With r2SCAN meta-GGA, we obtain for Cr_Rh at the Σ3 (111)[1-10] STGB in CsCl-type RhAl (solute concentration at the boundary of 1 atom/0.61 nm²) (remark: not checked against measurements; the fracture surfaces are metastable) a Rice-Wang change in the work of separation per solute atom (negative if embrittling) (solute at its most stable site on either fracture surface) of -1.03 eV, a change in the work of separation per area (solute at its most stable site on either fracture surface) of -0.27 J/m² and a free-surface segregation energy from a substitutional site in bulk RhAl (negative if bound) (solute at its most stable site on either fracture surface) of -1.48 eV. With CCSD(T)//ωB97X-D3(BJ), we obtain for the ligand-exchange pathway from VOCl3 + SiH2I2 to VOCl2I + SiH2ClI in the gas phase (remark: not checked against measurements) a reaction enthalpy at 298 K of -15.1 kJ/mol. With r²SCAN with a full core hole, we obtain for an O atom (neighbours Zn at 2.03 Å (which has 4 O), In at 2.18 Å (4 O), In at 2.42 Å (5 O), In at 2.42 Å (6 O); 2.07 Å from the defect) at an O vacancy (charge +2; the missing O was bonded to 1 In and 2 Zn; nearest metals Zn at 2.0 Å, Zn at 2.1 Å, In at 2.2 Å, Zn at 3.4 Å and Zn at 3.6 Å) in amorphous In-Zn oxide (In:Zn = 1:1) (1 eV broadening, energy scale calibrated to ZnO's measured peak) (remark: such values missed their lab check; a learned potential made the glass) an onset of the O K-edge absorption (where the cross-section reaches 0.25 Mb) of 530.22 eV, a centroid of the O K-edge absorption (over 528 to 548 eV) of 537.74 eV, a peak energy of the O K-edge absorption (1st of 2 peaks) of 532.9 eV and a peak energy of the O K-edge absorption (2nd of 2 peaks) of 538.3 eV. Calculations on gaseous MoCl2(CO)2 (name: dicarbonyldichloromolybdenum) with G0W0@ωB97X-D3(BJ)//ωB97X-D3(BJ) (remark: not checked against measurements) yield a binding energy of occupied level 1 (counted from the highest, with levels of like energy grouped) of 8.8 eV, a binding energy of occupied level 2 (counted from the highest, with levels of like energy grouped) of 9.2 eV, a binding energy of occupied level 3 (counted from the highest, with levels of like energy grouped) of 9.8 eV, a binding energy of occupied level 4 (counted from the highest, with levels of like energy grouped) of 11.8 eV, a binding energy of occupied level 5 (counted from the highest, with levels of like energy grouped) of 12.0 eV and a binding energy of occupied level 6 (counted from the highest, with levels of like energy grouped) of 12.3 eV. Calculations on a Ga atom (bonded to 4 O; 2.61 Å from the defect) at an O vacancy with one H 3.9 Å away (charge +1; as H on metal; the missing O was bonded to 3 Ga; the metals nearest to the vacant site are Ga at 1.8 Å, Ga at 2.1 Å, Ga at 2.4 Å, Ga at 2.9 Å and Ga at 3.2 Å) in a-GaZnO (Ga:Zn = 5:1) with LAK on r²SCAN geometries (remark: such values missed their lab check; a learned potential made the glass) yield a quadrupole coupling C_Q of ⁷¹Ga of 21.7 MHz. With r2SCAN meta-GGA, we obtain for the (F_O–F_O) defect complex in sinoite (Si2N2O) (most favourable atomic arrangement for each defect charge) (remark: not checked against measurements) a relaxation volume (charge 0) of -4.3 Å³, a slope of the formation energy with tensile biaxial strain in the (001) plane (charge 0) of 144 meV/% and a slope of the formation energy with tensile strain under uniaxial stress along [100] (charge 0) of 136 meV/%. With RPBE ΔSCF on r²SCAN+rVV10 geometries, we obtain for a Ti atom (in C4H12N2Ti; bonded to 2 N, and to 2 Mo of the surface) of the adsorbed product of the step Ti(NMe2)3* → Ti(NMe2)2* + NMe2* (earlier: Ti(NMe2)4 dissociates at its bond to NMe2) on bare Mo(110) surface (surface coverage 0.89 nm⁻²) (remark: its lab check passed, but had no case like this; its calibration, in a metal, may not carry over; the product may have lower forms; less sure for a transition metal in a compound) a core-level Ti 2p3/2 binding energy (from the Fermi level, calibrated to one measured line) of 453.97 eV. With r2SCAN meta-GGA, we obtain for an O dangling bond (backed by one Ge) with Cl in place of the O near the interface of GeO2 on Ge(001) (5.0 angstroms inside the GeO2 (amorphous) from interface 2) (remark: one site in one model; shallow levels aren't counted) a stable charge across the gap of Ge of 0.00 e. With r²SCAN on HSE06 geometries, we obtain for Re on C's site in C (Fd-3m) (charge +1, spin 1, about Td symmetry, nucleus: C with 3 C at 1.51 Å and 1 Re at 1.85 Å, 1.85 Å from the atom with the most spin, mean of 4 alike) a net spin on the atom (in its Voronoi cell) of 0.029 electrons. Calculations on CH2CCHCCH adsorbed on Ir(100) with rev-vdW-DF2 yield a shortest bond from adsorbate C to surface Ir of 2.01 Å, a longest C-H bond length within the adsorbate of 1.10 Å and a longest C-C bond length within the adsorbate of 1.50 Å. With HSE06-D3(BJ)//r²SCAN+rVV10, we obtain for the reaction Sc* + 3 CH3OH(g) → Sc vacancy holding 3 H + Sc(OCH3)3(g) at a top Sc atom (originally bonded to 5 O) on bare bixbyite Sc2O3(111) (1.67 nm² cell) (remark: r2SCAN+rVV10 missed its lab check on which materials etch) an overall reaction energy per atom removed of 1.57 eV. With r2SCAN meta-GGA, we obtain for an O atom (bonded to 1 Ga and 3 Zn; 3.21 Å from the defect) at an O vacancy (charge 0; the missing O was bonded to 1 Ga and 2 Zn; nearest metals Zn at 1.6 Å, Zn at 1.6 Å, Ga at 1.6 Å, Zn at 3.3 Å and Zn at 3.4 Å) in a-GaZnO (Ga:Zn = 1:2) (remark: not checked against measurements; a learned potential made the glass; with the core hole its sign may differ) an initial-state O 1s binding-energy shift (relative to its element's mean in the defect-free film) of 0.20 eV and an initial-state O 1s binding-energy shift (relative to the same atom without the defect) of -0.09 eV. With HSE06 + one-dimensional multiphonon theory, we obtain for Co on B's site in BN (F-43m) (net spin 1 μB at charge +1 and 2 μB at charge 0) (remark: the carrier changes its orbital on the way; from an extrapolated curve; such values missed their lab check badly, and real capture can be far faster) a direct multiphonon capture cross-section at 300 K (hole capture at charge 0) of 1.6e-16 cm², a direct multiphonon capture cross-section at 150 K (hole capture at charge 0) of 2e-16 cm², a direct multiphonon capture cross-section at 450 K (hole capture at charge 0) of 1.7e-16 cm², a direct multiphonon capture coefficient at 300 K (hole capture at charge 0) of 1.9e-09 cm³/s and an activation energy of the capture cross-section near 300 K (hole capture at charge 0) of 0.00 eV. With r2SCAN meta-GGA, we obtain for B on Ga's site next to a vacancy of N in wurtzite GaN (P63mc) (charge +3, Cs symmetry, local vibrational mode: the 5th highest of 9, mostly of atoms other than the defect's B, in a phonon gap) a share of the mode's kinetic energy (on an N 1.53 Å from the defect's B) of 0.56, a share of the mode's kinetic energy (on an N 1.52 Å from the defect's B, the higher in share of 2 such) of 0.18 and a share of the mode's kinetic energy (on an N 1.52 Å from the defect's B, the lower in share of 2 such) of 0.05. Calculations on Ge on Zr's site next to La on Zr's site in monoclinic ZrO2 (P21/c) (charge -1, atom: O with 1 Ge at 1.83 Å, 1 Zr at 2.14 Å and 1 La at 2.34 Å, 1.8 Å from the defect) with PBEsol ΔSCF on r²SCAN geometries (remark: such values missed their lab check) yield a core-level O 1s binding-energy shift (relative to the same site in the perfect crystal) of -0.21 eV and a core-level O 1s binding-energy shift (relative to the mean over O's sites in the perfect crystal) of -0.44 eV. Calculations on a Fe_i center in Al8SbAs7 (F-43m) (alloy with an ordered atomic arrangement) with DD-RSH-CAM yield a distance from the Fe atom to its nearest neighbour, As (charge +2) of 2.51 Å and a distance from the Fe atom to its nearest neighbour, Al (charge +1) of 2.61 Å.